{"formula": "mixed-dimer (2×4) reconstruction of clean InP(001)", "case": "neutral Be atom on In's site, A = 2.77 nm² per surface cell", "xc": "rev-vdW-DF2//r2SCAN+rVV10", "remark": "r2SCAN+rVV10 missed its lab check", "segregation energy from the 6th layer to the outermost layer, negative when segregation is favoured [eV]": 0.81, "segregation energy from the sixth atomic layer to the second atomic layer (a fourfold site next to two cations) (negative if favourable) [eV]": 0.24, "segregation energy from the sixth atomic layer to the second atomic layer (a threefold site next to one cation) (negative if favourable) [eV]": 0.09, "E(layer 4) − E(layer 6) [eV]": -0.13}
{"formula": "β-Si3N4(0001) with 6.0 NH2 and 6.0 NH per nm²", "case": "surface N atom (bonded to H and Si, and to Ti of the adsorbate; donating an H bond to N; 0.1 Å above the adsorbate-free surface's top heavy atom) beside the adsorbed product of the step N-H* + Ti(OiPr)4 → N-Ti(OiPr)3* + iPrOH, coverage 0.67 per nm²", "xc": "HSE06 ΔSCF on r2SCAN+rVV10 geometries", "remark": "its lab check passed, but had no case like this; the product may have lower forms", "nitrogen 1s ionisation energy referred to the adsorbate-free surface's vacuum level after calibration against a single measured line [eV]": 400.86, "ΔBE(N 1s) vs. the substrate peak [eV]": 0.43}
{"formula": "C2H4 adsorbed on the Al-terminated (001) face of θ-CuAl2 after oxygen preadsorption to 10.9 atoms per nm²", "case": "in-plane cell area 1.46 nm²", "xc": "r2SCAN+rVV10//rev-vdW-DF2", "remark": "the same calculation in rev-vdW-DF2 missed its lab check on clean surfaces; the surface itself rearranges; the layer rearranges into a higher form than its reference, and a lower one may exist; the layer has a lower arrangement that the search missed; may include a further rebuilding of the surface", "chemisorption or physisorption energy (negative if bound) [eV]": -1.41, "change in adsorption energy relative to the clean surface (positive = weaker binding) [eV]": 0.02}
{"formula": "Au_4 on clean W-terminated WC(0001)", "case": "lowest-energy structure found, unreacted with the surface", "xc": "r2SCAN+rVV10", "remark": "this method missed its lab check; a larger cell may hold a lower, longer shape", "energy released per atom when isolated adatoms aggregate into the cluster (positive if exothermic) [eV]": 0.02, "detachment energy of one atom to an isolated adatom [eV]": 0.12, "E_form per atom (vs. bulk metal) [eV]": -0.35, "energy released per atom on forming the adsorbed cluster from free gas-phase atoms (positive if exothermic) [eV]": 4.17, "fragmentation energy into adsorbed clusters of 2 and 2 atoms [eV]": 0.22}
{"formula": "low-cristobalite SiO2(101) (single-silanol coverage: 4.9 nm⁻²)", "case": "band of the C-C stretch of CH3 bonded to C (mixed with the rock of CH3 bonded to C; bend of CH bonded to two C and Ru; one mode per cell) at the reacting site after the step O-H* + Ru(EtCp)(dmpd) → O-Ru(EtCp)* + Hdmpd (dmpd = 2,4-dimethylpentadienyl), in-plane cell area of 1.6 nm²", "xc": "DFT (PBEsol)", "remark": "such values missed their lab check in r2SCAN+rVV10; the product may have lower forms", "harmonic wavenumber [cm^-1]": 961}
{"formula": "tetragonal LaRuGe", "sg": "P4/nmm", "case": "relaxed using the r2SCAN functional", "xc": "r2SCAN+SOC", "ballistic conductance per unit area across the (001) plane [×10¹⁵ S/m²]": 0.486, "ballistic conductance per unit area across the (100) plane [×10¹⁵ S/m²]": 0.404, "ballistic conductance per unit area across the (110) plane [×10¹⁵ S/m²]": 0.417, "ballistic conductance per unit area across the (101) plane [×10¹⁵ S/m²]": 0.459, "ballistic conductance per unit area across the (111) plane [×10¹⁵ S/m²]": 0.442}
{"formula": "adsorbate-free monoclinic ZrO2(-111) surface", "case": "ordered monolayer of the sulfonic acid C18H38O3S (R-SO3H → RSO3* + H*, R = octadecyl, H* on a surface anion)", "xc": "r2SCAN+rVV10 on rev-vdW-DF2 geometries", "remark": "this kind of calculation missed its lab check", "most favorable packing density by energy per molecule (2.25 or 4.51) [molecules/nm²]": 2.25}
{"formula": "w-ZnO:Sr with Sr at 8.33% of cation sites", "case": "zero external stress, single Zn44Sr4O48 SQS cell, concerted ferroelectric switching via layered hexagonal geometry", "xc": "r2SCAN+rVV10", "transition-state volume per cation [Å^3]": 23.65, "c/a at the transition state": 1.309, "calculated band gap (at the transition state) [eV]": 1.54}
{"formula": "amorphous In-Zn-O with In:Zn = 1:1", "case": "Zn atom (bonded to 4 O; 2.01 Å from the defect) at an O vacancy (charge +2; the missing O was bonded to 1 In and 3 Zn; nearest metals Zn at 2.0 Å, Zn at 2.2 Å, Zn at 2.5 Å, In at 2.6 Å and Zn at 3.4 Å)", "xc": "HSE06 on r2SCAN geometries", "remark": "such values missed their lab check; a learned potential made the glass", "electric quadrupole interaction constant C_Q(⁶⁷Zn) [MHz]": -22.0}
{"formula": "gas-phase DEA pathway from GaCl2(NH2) to the fragment anion NH2⁻ and its neutral counterpart GaCl2", "xc": "B2GP-PLYP-D3(BJ)//ωB97X-D3(BJ)", "remark": "not checked against measurements", "thermochemical reaction threshold ΔE(0 K) [eV]": 3.04}
{"formula": "one molybdenum atom incorporated on the aluminum sublattice of NiAl at 2.1 Å below the Al/Ni-terminated (110) face", "xc": "BEEF-vdW on rescaled rev-vdW-DF2 geometries", "remark": "the same calculation in rev-vdW-DF2 missed its lab check on pure metals", "Mo_Al defect formation energy with chemical potentials from solid Mo and solid Al [eV]": 1.97, "solute segregation energy (zero at the corresponding site 4.2 Å deep, negative where this site is more stable) [eV]": -0.36}
{"formula": "gaseous CoH(CO)4", "case": "name: tetracarbonylhydridocobalt", "xc": "ωB97X-D3(BJ)", "Hirshfeld charge of the cobalt atom [e]": -0.06, "Hirshfeld charge of the hydrogen atom [e]": -0.01, "minimum Hirshfeld charge on a single CO ligand [e]": 0.01, "maximum Hirshfeld partial charge among the CO ligands [e]": 0.05}
{"formula": "SiH2(NHtBu)2 adsorbed on Mo(110), with half a layer of O in threefold hollows (2×1)", "case": "0.55 intact molecules per nm²", "xc": "vdW-DF2", "remark": "at best metastable, as a reacted form is lower in r2SCAN+rVV10", "shortest bond length between an H atom of the adsorbate and an Mo atom of the surface [Å]": 2.02}
{"formula": "hexagonal ZnO", "sg": "P63mc", "case": "basal 90° Shockley partial, b = 1/3⟨1-100⟩, ξ ∥ ⟨11-20⟩, gliding on (0001), best core geometry from the search, dipole configuration under periodic boundary conditions, core spacing 15 Å", "xc": "r2SCAN meta-GGA", "remark": "not checked against measurements; the cell has little or no gap, so it may not be converged", "minimum Zn-O bond length in the O core [Å]": 1.84, "max. Zn-O bond length, O core [Å]": 2.16}
{"formula": "low-density amorphous InGaZnO4 (5.53 g/cm³) containing one interstitial O2 molecule", "case": "at a void-edge site hosting molecular O2 (S = 1) at q = 0, neither O coordinated to a metal", "xc": "r2SCAN meta-GGA", "remark": "a learned potential made the glass; not checked against measurements, and a related check on crystals missed; one site in one model", "(2-/0) transition level below the conduction band [eV]": -0.10, "(-/0) acceptor level below the conduction band [eV]": 0.03, "(2-/-) double acceptor level below the conduction band [eV]": -0.22}
{"formula": "bare MgO(100)", "case": "surface Mg atom (bonded to 5 O, and to Cl of the adsorbate; 0.1 Å above the adsorbate-free surface's top heavy atom) beside intact adsorbed MoO2Cl2, coverage 0.71 per nm²", "xc": "r2SCAN ΔSCF on r2SCAN+rVV10 geometries", "remark": "its lab check passed, but had no case like this; a bond of the surface opens", "ΔBE(Mg 2p3/2) vs. the substrate peak [eV]": 0.69, "initial-state part of BE(Mg 2p3/2) − BE(substrate Mg 2p3/2) [eV]": 0.57, "core-hole screening contribution to the Mg 2p3/2 BE shift relative to the substrate signal [eV]": 0.12}